{"compound": "Ir2PtPdSi4", "space_group": "No. 6", "system": "neutral V_{Pt} defect, 32-atom cell, μ_i = μ_i(pure element)", "method": "GGA-PBEsol", "formation energy [eV]": 2.55}
{"compound": "CdCl2-type NiI2", "space_group": "R-3m", "method": "LDA", "remark": "not the ground state", "magnetic moment [μB per atom]": 0.62}
{"compound": "MgInAlO4", "space_group": "No. 160", "system": "neutral V_{Mg} defect, 28 atoms/cell", "method": "GGA-PBEsol", "net spin moment of the cell [μB]": 2, "largest spin moment on one atom [μB]": 0.330}
{"compound": "GaAl5N6", "space_group": "Cm", "system": "C substituting for N (site 6 of 6), 8.33% C", "method": "GGA-PBE", "remark": "doubtful: the moment doesn't fit the electron count, so bands are partly filled on this k-mesh", "calculated widest gap near the Fermi level [eV]": 2.845, "calculated gap between filled and empty levels [eV]": 0.000}
{"compound": "NbMoS2Se2", "space_group": "No. 187", "method": "GFN1-xTB (tight binding)", "density of states within about 0.4 eV of the Fermi level [states/eV per atom]": 0.601}
{"compound": "CdAs(010) surface", "space_group": "No. 61", "system": "11.7 Å slab", "method": "GGA-PBE", "remark": "doubtful: it includes the strain energy of another functional's geometry", "surface energy [J/m²]": 0.44}
{"compound": "PdCd3", "space_group": "No. 221", "system": "Cu_{Pd} defect, 1 of 8 replaced", "method": "GGA-PBEsol", "lattice constant a [Å]": 4.167, "mean distance from the doped site to its 12 nearest neighbours [Å]": 2.939, "change in volume per atom [%]": -0.031}
{"compound": "PbBr2 (lead dibromide)", "space_group": "No. 64", "system": "two-dimensional (2D) nanosheet, 2L", "method": "LDA", "cleavage energy [J/m²]": 0.12}